Computed values

## ordered Ba0.5Sr0.5HfO3 in I-42m, tetragonal
PBEsol results
remark: without LO-TO splitting
highest Γ-point phonon frequency: 815 1/cm

## PtTi in P4/mmm, tetragonal
RPA@r2SCAN results
remark: doubtful: it includes the strain energy of another functional's geometry
heat of formation: -0.91 eV/atom

## Si2H7NS in Cc, -0.75% biaxial strain in the (001) plane
DD-r2SCANH results
remark: doubtful: the cells may differ in a second way, such as a distortion that only some of them made, so their differences needn't come from the stated change
calculated smallest direct gap: 5.245 eV

## Sc5Ag4Sn in P4/mmm, on the lattice of Sc5Ag4Al
PBEsol results
bulk elastic modulus: 100 GPa

## antimony in C2/m, monoclinic
r2SCAN+D3(BJ) results
density: 6.583 g cm⁻³
mean nearest-neighbour (NN) spacing: 2.906 Å
cell parameter a: 7.497 Å
b-axis lattice constant: 4.308 Å
cell length c: 4.552 Å
cell angle beta (conventional cell): 123.3 deg
measured: Sb (grey, R-3m): density 6.69 g/cm³

## CaFePdGe2 in I-4m2, tetragonal
r2SCAN results
remark: not the ground state
bulk elastic modulus: 92 GPa

## ordered Mg0.5Cd0.25Hg0.25Se in I-42m, tetragonal
PET-OMAD-S (machine-learned potential) results
GH: 13.14 GPa
aggregate Young's modulus Y (VRH): 36.11 GPa
elastic constant C11: 59.32 GPa
elastic constant C12: 43.55 GPa
elastic constant C13: 42.90 GPa
elastic constant C33: 54.80 GPa

## ZrTi2MoZn2 in Cmmm, orthorhombic
HSE06 results
calculated E_gap: 0.00 eV

## CoCu3In4 in P4/mmm, tetragonal
r2SCAN results
heat of formation: 0.12 eV/atom

## Ir2NiSn in P4/mmm, on the lattice of Co2NiSn
LDA results
density of states within about 0.2 eV of the Fermi energy: 0.667 states/eV per atom
average Fermi velocity: 4.009 10⁵ m/s
largest local magnetic moment (spin contribution): 0.000 μ_B

## In2AlBP4 in Amm2, orthorhombic
PBEsol results
remark: doubtful: the gap is so narrow that the bands may be inverted
hole eff. mass (directional harmonic avg.): 0.133 m0

## C10H22MnN4O16P4 in P-1, triclinic
HSE06 results
calculated E_gap: 4.69 eV

## CoPtSi in P4/nmm, -1.5% uniaxial strain along [001]
PBEsol results
density of states within about 0.2 eV of the Fermi energy: 0.783 states/eV per atom
E(ε) − E(0): 1.776 meV atom⁻¹
uniaxial stress (tension positive): -3.073 GPa

## Ti2MoGe6 in C222, orthorhombic, +1% biaxial strain in the (001) plane
LDA (VWN) results
density of states within about 0.2 eV of the Fermi energy: 0.344 states/eV per atom

## NbCoNi2Al4 in P4/mmm, tetragonal
r2SCAN results
heat of formation: -0.48 eV/atom

## Cu2ZnSnS4 in I-42m, +0.75% uniaxial strain along [110]
HSE03 results
calculated smallest direct gap: 1.076 eV